DFT results

Q: What does r²SCAN on r²SCAN+rVV10 geometries give for a B atom (in BH2; bonded to 2 H, and to 4 Ta of the surface) of the adsorbed product of the step BH3 → BH2* + H* on bare Ta(110) (coverage 0.81 per nm²) (remark: the product may have lower forms)?
A: The ground-state partial charge on B from Bader analysis is 0.14 e, the Bader charge of B with the core hole (hole charge included) is -1.04 e and the Bader electrons gained by the adsorbate upon core-hole creation (overestimates the charge transfer) is 0.98.

Q: What does PBE0-D3(BJ)/SMD//B3LYP-D4 give for H2O2/HF oxidation of the Si-H bond in the SiGe cluster model SiH(GeH3)2-H, in water (multi-step oxidation pathway, 3 extra explicit waters, 1 mol L⁻¹ pre-associated etchant) (remark: this method missed its lab check; the change with temperature is unreliable)?
A: The log10 k (Eyring, per bond, k in s⁻¹, 80 °C, 1 M preassociated etchant) is -8.4.

Task: estimate the RPBE//rev-vdW-DF2 result for the reaction Pt(CH3)(Cp)* → Pt(CH3)* + (Cp)* on Pt(111) (remark: an adsorbate's ring lies on the surface, and has nearly left its metal; the saddle has no imaginary mode on a rigid slab).
Answer: Ea from the adsorbed reactant 0.33 eV

Task: estimate the PBEsol on HSE06 geometries result for a W dopant on a Hf site neighboring a Sn dopant on a Hf site (W_Hf–Sn_Hf) in monoclinic HfO2 (charge +1, spin 1/2, about C1 symmetry, nucleus: Hf with 7 O at 2.03 to 2.24 Å, 3.29 Å from the atom with the most spin) (remark: hardly checked against measurements for such a metal; the isotropic part lacks core polarization).
Answer: ¹⁷⁷Hf Fermi contact hyperfine interaction 6.97 MHz and ¹⁷⁷Hf dipolar HFC A_dip (A∥ = A_iso + 2A_dip) 0.41 MHz

Q: What does r²SCAN+rVV10//rev-vdW-DF2 give for NH2 on EtCp-precovered Ir(211) (1.6 EtCp/nm²) (surface cell area 1.82 nm²) (remark: the same calculation in rev-vdW-DF2 missed its lab check on clean surfaces; the clean surface's cell may differ in width)?
A: The weakening of adsorption relative to the clean surface (positive if weaker) is 0.20 eV.

Q: What does HSE06 give for a Re dopant on a Zr site (Re_Zr) in ordered Hf0.5Zr0.5O2 (P-1, no. 2) (ordered phase of the alloy)?
A: The minimum Re–O interatomic distance in charge state -4 is 2.00 Å, the off-center distance of the Re dopant, charge state -4 is 0.56 Å, the minimum Re–O interatomic distance in charge state -5 is 2.06 Å and the off-center distance of the Re dopant, charge state -5 is 0.62 Å.

Task: estimate the HSE06 result for Ni on Si's site in Si2N2O (Cmc21) (net spin 3 μB at charge -1 and 2 μB at charge -2) (remark: such values missed their lab check).
Answer: reorganization energy in charge state -1, from the optimized geometry of charge state -2 0.87 eV, Huang–Rhys factor in charge state -1, starting from the geometry of charge state -2 17, accepting-mode phonon energy ħΩ for charge state -1, along the -1/-2 configuration coordinate 42 meV, reorganization energy in charge state -2, from the optimized geometry of charge state -1 0.87 eV, Huang–Rhys factor in charge state -2, starting from the geometry of charge state -1 17 and accepting-mode phonon energy ħΩ for charge state -2, along the -1/-2 configuration coordinate 42 meV

Q: What does HSE06 give for a vacant Ga site neighboring a Zr dopant on a Ga site (Va_Ga–Zr_Ga) in beta-Ga2O3 (C2/m, no. 12) (on Ga bonded to 4 O at 1.84 Å on average and Ga bonded to 4 O at 1.84 Å on average, magnetization 2 μB per cell at charge +2 and 1 μB per cell at charge +1) (remark: the same atoms are lower as another defect; one charge is never the lowest (negative U); the pair isn't bound at some charges; such energies were too low in their lab check)?
A: The vertical emission energy for radiative electron capture at charge state +2 is 0.45 eV.

Task: estimate the LAK on r²SCAN geometries result for diamond (space group Fd-3m) doped with 3.12 at.% substitutional boron on carbon sites (5.5×10²¹ atoms/cm³) (neutral dopants arranged periodically, fixed undoped r2SCAN cell, without spin-orbit interaction) (remark: not checked against measurements).
Answer: Fermi energy measured down from the top of the valence band in the dopant-free host with as many holes and a uniform neutralizing background 0.832 eV

Task: estimate the r²SCAN+rVV10 result for a C atom (bonded to 3 H and N; one of 4 alike) of intact adsorbed Hf(NEtMe)4 on hydroxylated monoclinic ZrO2(-111), with 4.5 bridging OH per nm² (coverage 0.75 per nm²) (remark: at best metastable, as a reacted form is lower; a bond of the surface opens).
Answer: C-H bond length (min) 1.09 Å, longest C–H bond 1.10 Å, d(C–N) 1.48 Å and z coordinate relative to the highest non-hydrogen atom of the slab without adsorbate 1.8 Å

Task: estimate the DD-PBE0 on r²SCAN geometries result for an extra W atom in organosilicate glass (SiCOH) with CH2 as a quarter of its bridges (q = +2, EF = Eg/2 above the VBM, average of the lowest-energy sites of all cells) (remark: not checked against measurements; the glass is a bond-switching model; this method may prefer other sites).
Answer: solution energy with a gas-phase W atom as reference -0.50 eV

Task: estimate the r2SCAN result for substitutional Cl on the Al site at the Σ3 (112)[1-10] symmetric tilt grain boundary of CsCl-type RhAl (1 solute atom per 0.87 nm²) (remark: not checked against measurements).
Answer: minimum segregation energy over all sites, relative to a substitutional site in bulk RhAl (negative if bound) -0.91 eV